PET-MAD-S 1.6 (machine-learned potential) gives Cd$_2$Sn$_2$Sb$_3$P (C2, no. 5) (remark: without LO-TO splitting) a highest optical phonon frequency at Γ of 301 cm⁻¹.